[r2SCAN with HSE06 band edges] HgZn2S3 (mercury zinc sulfide) (space group No. 43), Hg-site vacancy (V_{Hg}): emission FWHM at 300 K for electron capture in charge state -1 = 0.33 eV
[r2SCAN with HSE06 band edges] ordered In0.5Ga1.5O3 (space group No. 2), substitutional N on the O site (N_{O}), Wyckoff site 2i, x = 0.46, y = 0.35, z = 0.93: emission FWHM at 300 K for electron capture in charge state 0 = 0.62 eV
[r2SCAN with HSE06 band edges] Sr3ZnPdO6 (space group R-3c), interstitial H: luminescence band width at 300 K for capture of a hole by the defect with charge 0 = 0.65 eV
[r2SCAN+rVV10 with HSE06 band edges] pyrite-type MgTe2 (space group Pa-3), Se on Te's site: luminescence band width at 300 K for capture of a hole by the defect with charge -1 = 0.43 eV